Calculated properties

| compound | system | method | remark | Hf 4f7/2 binding energy shift relative to the substrate peak [eV] |
|---|---|---|---|---|
| amorphous HfO2 with 6.7 F per nm² | surface Hf atom (bonded to 6 O, and to O of the adsorbate; 3.8 Å below the adsorbate-free surface's top heavy atom) beside reacted MoO2Cl2 (split into ClMoO2 (on Hf and O) and Cl (on Hf)), coverage 0.84 per nm² | HSE06 ΔSCF on r2SCAN+rVV10 geometries | its lab check passed, but had no case like this; one small patch, and a learned potential made the glass; the surface is metastable, as it has a lower form; other products may be lower; less sure for a transition metal in a compound | 0.23 |